- KSn2Se4 (space group Cm, #8): DD-r2SCANH with spin-orbit coupling DD-r²SCANH direct–fundamental gap difference Eg,dir − Eg 0.18 eV
- Na5InS4 (space group P21/m, #11): DD-r2SCANH with spin-orbit coupling DD-r²SCANH direct–fundamental gap difference Eg,dir − Eg 0.00 eV
- HfTiO4 (space group P21212, #18): DD-r2SCANH with spin-orbit coupling DD-r²SCANH direct–fundamental gap difference Eg,dir − Eg 0.00 eV
- KBePO4 (space group Pna21, #33): DD-r2SCANH DD-r²SCANH direct–fundamental gap difference Eg,dir − Eg 0.00 eV